Computed values

HSE06 gives tetragonal BaY2O2 (I4/mmm) a DOS near E_F (about ±0.2 eV) of 0.386 states/eV per atom. HSE12s gives CSiGe2 (Pmn21) a DOS near E_F (about ±0.4 eV) of 0.023 states/eV per atom.